First-principles data

Compound, Symmetry, System, Functional, Remark, Result
SrZn2AlSi, I4mm, "(100) surface, 10.6 Å film", HSE12s, -, density of states N(E) averaged over approximately EF ± 0.2 eV 0.246 states/eV per atom
(101̄0)-oriented Ti₃TaNb₂Ru₆ surface, P3̄m1, 3.8 Å thick film, r2SCAN meta-GGA, -, surface energy per unit area 2.64 J m-2
(100)-oriented Ga₃Al₂P₅ surface, Imm2, 7.7 Å thick film, HSE06 hybrid DFT, -, average nearest-neighbor distance ⟨dNN⟩ 2.334 angstrom; height difference between the highest and lowest nuclei in the film 6.205 angstrom; minimum distance between any two atoms 2.320 angstrom
Rb₂MnI₆, Fm3̄m, -, r2SCAN+rVV10, -, largest atomic spin magnetic moment 3.725 Bohr magnetons
Sr₂TiRuO₆, Fm3̄m, "neutral ruthenium vacancy, 40-atom supercell, referenced to the pure elements", DFT (PBEsol), doubtful, formation energy 5.05 eV
In4GaAs3Sb2, Cm, "(010) surface, 4.4 Å film", HSE06 hybrid DFT, -, calculated minimum direct band gap 2.120 eV
TiPt₄, -, "thin (001)-oriented layer, film thickness ~14 Å, plane indexed on the ordered lattice, Ir replacing the outermost Pt atoms", r2SCAN meta-GGA, -, density of states N(E) averaged over approximately EF ± 0.2 eV 0.797 states/eV per atom
U3H2O10, P-1, "F substituting for O (site 5 of 5), 1 in 20", r2SCAN meta-GGA, -, substitutional energy -0.87 eV